Simulation summary

bare Ru(0001), reaction SiH2(NEt2)2 → SiH(NEt2)2* + H* (SiH2(NEt2)2 = bis(diethylamino)silane) at a full inhibitor layer of (dimethylamino)trimethylsilane (bound by SiMe3(NMe2) → SiC5H14N* + ½ H2; 1.9 per nm²), 1.57 nm² cell by rev-vdW-DF2//r2SCAN+rVV10 (remark: not checked against measurements; the inhibitors move aside, over an unknown barrier) -> reaction energy (from the separated reactants to the adsorbed products) -1.31 eV